DFT results

compound & space group & method & phonon-limited resistivity at 300 K along the best direction [μΩ cm] & mean spin polarisation of a current that phonons alone scatter [%] & size of the mean spin polarisation of a current that phonons alone scatter [%] & largest spin polarisation along any direction of a current that phonons alone scatter [%] \\
\hline
FeNiPt & P3112 & GGA-PBEsol & 4.28 & 98 & 98 & 99 \\